Computed values

## In₂Ga₃As₄Sb (space group I-4m2, no. 119)
PET-MAD-S 1.6 (machine-learned potential) results
elastic constant C44: 38.07 GPa
Poisson's ratio (Hill average): 0.271
Vickers hardness (empirical estimate): 4.614 GPa
longitudinal speed of sound in a polycrystal: 4.218 km/s
transverse speed of sound in a polycrystal: 2.365 km/s
elastic Debye temperature: 264.0 K